Calculated properties

## KLiFe₂P₂ (P4mm, tetragonal)
r2SCAN meta-GGA results
avg. Bader charge (K): 0.75 e
avg. Bader charge (Li): 0.87 e
avg. Bader charge (Fe): 0.48 e
avg. Bader charge (P): -1.29 e

## Rb₄CaBr₆ (R3̄c, rhombohedral)
r2SCAN+rVV10 results
avg. Bader charge (Rb): 0.85 e
avg. Bader charge (Ca): 1.55 e
avg. Bader charge (Br): -0.82 e

## K₂SnTa₆Br₁₈ (R3̄, rhombohedral)
r2SCAN+rVV10 results
avg. Bader charge (K): 0.88 e
avg. Bader charge (Sn): 1.22 e
avg. Bader charge (Ta): 1.27 e
avg. Bader charge (Br): -0.59 e

## (C4N2S6F4)(AsF6)2 (P-1)
r2SCAN+rVV10 results
avg. Bader charge (C): 0.99 e
avg. Bader charge (As): 3.26 e
avg. Bader charge (N): -1.35 e
avg. Bader charge (S): 0.54 e
avg. Bader charge (F): -0.69 e

## AgAs₂ (P2₁/c, monoclinic)
r2SCAN meta-GGA results
avg. Bader charge (Ag): 0.16 e
avg. Bader charge (As): -0.08 e

## Ca2Pt4InSn3 (P-4m2)
r2SCAN meta-GGA results
avg. Bader charge (Ca): 1.48 e
avg. Bader charge (Pt): -1.28 e
avg. Bader charge (In): 0.56 e
avg. Bader charge (Sn): 0.53 e

## ScZrPt2 (Cmcm)
r2SCAN meta-GGA results
avg. Bader charge (Sc): 1.67 e
avg. Bader charge (Zr): 1.82 e
avg. Bader charge (Pt): -1.74 e

## BaAg₄Al (P6̄m2, hexagonal)
r2SCAN meta-GGA results
avg. Bader charge (Ba): 1.24 e
avg. Bader charge (Ag): -0.47 e
avg. Bader charge (Al): 0.63 e

## Ti₄Ga₃ (P6/mmm, hexagonal)
r2SCAN meta-GGA results
avg. Bader charge (Ti): 0.71 e
avg. Bader charge (Ga): -0.94 e

## monoclinic Cr₅Te₈ (C2/m, monoclinic)
r2SCAN+rVV10 results
avg. Bader charge (Cr): 0.97 e
avg. Bader charge (Te): -0.61 e

## Mo2Ni8Pd (C2/m)
r2SCAN meta-GGA results
avg. Bader charge (Mo): 0.63 e
avg. Bader charge (Ni): -0.11 e
avg. Bader charge (Pd): -0.38 e

## GaCrSe₃ (Pnma, orthorhombic)
r2SCAN meta-GGA results
avg. Bader charge (Ga): 1.07 e
avg. Bader charge (Cr): 1.28 e
avg. Bader charge (Se): -0.78 e

## Ti₃Co₅B₂ (P4/mbm, tetragonal)
r2SCAN meta-GGA results
avg. Bader charge (Ti): 1.45 e
avg. Bader charge (Co): -0.63 e
avg. Bader charge (B): -0.60 e

## CmCu₂P₂ (P3̄m1, trigonal)
r2SCAN meta-GGA results
mean net Bader charge per curium atom: 1.54 e
avg. Bader charge (Cu): 0.28 e
avg. Bader charge (P): -1.05 e

## VMnRuAl (P4mm)
r2SCAN meta-GGA results
avg. Bader charge (V): 0.86 e
avg. Bader charge (Mn): -0.37 e
avg. Bader charge (Ru): -1.96 e
avg. Bader charge (Al): 1.46 e

## Sc₈MgC₄ (C2/m, monoclinic)
r2SCAN meta-GGA results
avg. Bader charge (Sc): 1.41 e
avg. Bader charge (Mg): -1.49 e
avg. Bader charge (C): -2.45 e